First-principles data

HSE06+D3(BJ) gives C4H4GaI3N2 [P-1] (under 6 GPa pressure) a computed band gap of 2.88 eV. DFT-r2SCAN gives CsCl-type ScRh a computed band gap of 0.00 eV. In experiments on it, the band gap is 0 eV (CsCl type, a metal, no gap). HISS gives Al7 Co2 Ni3 Pt2 [P4/mmm] a computed band gap of 0.00 eV. DFT-HSE06 predicts that Bi2 Ca1 O6 Si1 [R3] has a computed band gap of 4.01 eV.